Calculated properties

Task: estimate the r2SCAN+rVV10 shifted to the HSE06 gap result for KCeZnSe3 (Cmcm).
Answer: refractive index at 589 nm (along a) 2.25, refractive index at 589 nm (along b) 2.13 and refractive index at 589 nm (along c) 2.25

Task: estimate the DFT (r2SCAN) result for SrCaZn4 (F-43m).
Answer: nearest neighbours (Zn–Zn) 2.80 Å, nearest neighbours (Ca–Zn) 3.29 Å and nearest neighbours (Sr–Zn) 3.30 Å

Task: estimate the r2SCAN+U+rVV10 result for CuN4H12I4 (C2/m).
Answer: mean spins with what they induce (Cu) 1 μB

Q: What does r2SCAN+rVV10 give for Cs2NaBiBr6 (P21/c)?
A: The quadrupole coupling size (Na) is 0.260 MHz, the highest NQR line (Na) is 0.131 MHz, the field gradient Vzz (Bi) is 0.50 ×10²¹ V/m², the field gradient's asymmetry (Bi) is 0.60, the quadrupole coupling size (Bi) is 5.09 MHz and the highest NQR line (Bi) is 0.822 MHz.

Task: estimate the DFT (r2SCAN) result for PbOsF6 (P-1).
Answer: electrons per atom (filled shells, F 2p) 5.6 and band centre from the valence band top (filled shells, F 2p) -5.66 eV

Q: What does DFT (r2SCAN) give for K2Mg(NH2)4 (P2_1/c)?
A: The distance to the next valence band is 0.00 eV.

Q: What does DFT (r2SCAN) give for PrPdIn (P-62m)?
A: The field gradient Vzz (In) is -2.94 ×10²¹ V/m², the field gradient's asymmetry (In) is 0.56, the quadrupole coupling size (In) is 54.9 MHz and the highest NQR line (In) is 8.92 MHz.

Task: estimate the r2SCAN+rVV10 result for RbCuTe (P-6m2).
Answer: mean Bader charge (Rb) 0.76 e, mean Bader charge (Cu) 0.06 e and mean Bader charge (Te) -0.82 e

Q: What does DFT (r2SCAN) give for Rh2AuAl (P4/mmm)?
A: The interband ε2 (0.5 eV) is 50, the interband ε2 (0.75 eV) is 33, the interband ε2 (1 eV) is 24, the interband ε2 (1.25 eV) is 21, the interband ε2 (1.5 eV) is 21 and the interband ε2 (2 eV) is 18.

Q: What does DFT (r2SCAN) give for Hf3CoAl3Ge2 (P-62m)?
A: The states at the Fermi level per eV per atom of its element (Hf 5d) is 0.70, the states at the Fermi level per eV per atom of its element (Co 3d) is 0.48, the states at the Fermi level per eV per atom of its element (Al 3p) is 0.11, the states at the Fermi level per eV per atom of its element (Ge 4s) is 0.007 and the states at the Fermi level per eV per atom of its element (Ge 4p) is 0.058.

Task: estimate the DFT (r2SCAN) result for Li2O2 (Immm).
Answer: energy above hull 51 meV/atom, cohesive energy 3.69 eV/atom and density 2.26 g/cm³
Measurements on Li2O2 (hexagonal, P63/mmc) find a density of 2.31 g/cm³ (298 K).

Task: estimate the DFT (r2SCAN) result for YAu5 (Cm).
Answer: mean Bader basin volume (Y) 15.0 Å³ and mean Bader basin volume (Au) 20.3 Å³

Q: What does DFT (r2SCAN) give for Pb3UO6 (Pnma)?
A: The electron effective mass is 12.00 electron masses.

Task: estimate the DFT (r2SCAN) result for TiNiGe (Pnma).
Answer: states at the Fermi level per eV per atom of its element (Ti 3d) 0.22, states at the Fermi level per eV per atom of its element (Ni 3d) 0.095, states at the Fermi level per eV per atom of its element (Ge 4s) 0.001 and states at the Fermi level per eV per atom of its element (Ge 4p) 0.025

Q: What does hybrid DFT (HSE06) give for RbBS2 (R-3c)?
A: The calculated band gap is 3.83 eV.

Task: estimate the r2SCAN+U+rVV10 result for ZrVI6 (P-31m).
Answer: calculated band gap 1.64 eV

Q: What does DFT (r2SCAN) give for MnS2 (Fd-3m)?
A: The quadrupole coupling size (S) is 3.82 MHz and the highest NQR line (S) is 1.91 MHz.

Task: estimate the DFT (r2SCAN) result for Sr2ZnIn2 (Amm2).
Answer: mean Bader charge (Sr) 1.30 e, mean Bader charge (Zn) -0.61 e and mean Bader charge (In) -1.00 e

Task: estimate the r2SCAN+U+rVV10 result for AgCu2CoF8 (C2).
Answer: nearest neighbours (Cu–F) 1.87 Å, nearest neighbours (Co–F) 2.01 Å and nearest neighbours (Ag–F) 2.05 Å

Task: estimate the hybrid DFT (HSE06) result for Mg2HgZnSe4 (I-42m).
Answer: calculated least direct gap 2.13 eV, calculated band gap with spin-orbit coupling 2.00 eV and calculated least direct gap with spin-orbit coupling 2.00 eV

Q: What does r2SCAN+rVV10 give for Sr8Sb5Te (I-4)?
A: The shear modulus is 20.7 GPa, the Young's modulus is 52.2 GPa, the Poisson ratio is 0.26, the density is 4.86 g/cm³, the hydrostatic bulk modulus is 36.3 GPa and the universal anisotropy index is 0.40.

Task: estimate the DFT (r2SCAN) result for SmCuPb (P6_3mc).
Answer: elastic constant (C11) 143 GPa, elastic constant (C12) 56.8 GPa, elastic constant (C13) 43.5 GPa, elastic constant (C33) 110 GPa and elastic constant (C44) 59.4 GPa

Task: estimate the DFT (r2SCAN) result for La2Ir4InSn3 (P-4m2).
Answer: electrons per atom (filled shells, In 5s) 1.1, band centre from the Fermi level (filled shells, In 5s) -6.11 eV, electrons per atom (filled shells, In 5p) 2.0, band centre from the Fermi level (filled shells, In 5p) -3.48 eV, electrons per atom (filled shells, Sn 5s) 1.3 and band centre from the Fermi level (filled shells, Sn 5s) -8.15 eV

Task: estimate the DFT (r2SCAN) result for melilite-type Y2Be2GeO7.
Answer: shear modulus 88.2 GPa, Young's modulus 225 GPa, Poisson ratio 0.27, density 4.83 g/cm³, hydrostatic bulk modulus 165 GPa and universal anisotropy index 0.11

Task: estimate the r2SCAN+rVV10 result for NaZn2AlSe4 (I-42m).
Answer: mean Bader charge (Na) 0.83 e, mean Bader charge (Zn) 0.85 e, mean Bader charge (Al) 2.24 e and mean Bader charge (Se) -1.19 e

Q: What does r2SCAN+rVV10 give for FeZr6Br14 (Cmce)?
A: The field gradient Vzz (Fe) is -0.44 ×10²¹ V/m² and the field gradient's asymmetry (Fe) is 0.56.

Task: estimate the DFT (r2SCAN) result for HfNi2Ir (P4/mmm).
Answer: unscreened plasma energy of free electrons 4.05 eV, least unscreened plasma energy over polarisations 3.83 eV, lowest plasmon 12.50 eV, sunlight absorbed by an opaque piece 43 %, daylight through a 10 nm film 12 % and width of hyperbolic range 0.00 eV

Q: What does r2SCAN+rVV10 give for Ir-193 Mossbauer data on AlIrCl6 (C2)?
A: The isomer shift against Ir metal (Ir) is -1.94 mm/s.

Task: estimate the DFT (r2SCAN) result for VNi12Sb3 (P4/mmm).
Answer: resistivity times mean free path along worst axis 20.8 ×10⁻¹⁶ Ω m² and spin polarisation of current 29 %

Q: What does DFT (r2SCAN) give for Zr3Ti2Au3 (P6_3/mcm)?
A: The bulk modulus is 139 GPa.

Q: What does r2SCAN+rVV10 shifted to the HSE06 gap give for C14H8Br2 (P2_1)?
A: The refractive index at long wavelengths is 1.99, the electronic permittivity is 3.97, the refractive index at 589 nm is 2.10, the birefringence at long wavelengths is 0.513, the birefringence at 589 nm is 0.633 and the Abbe number is 11.

Q: What does r2SCAN with spin–orbit coupling give for CsPbBiI6 (P312)?
A: The r2SCAN gap with the coupling is 1.81 eV.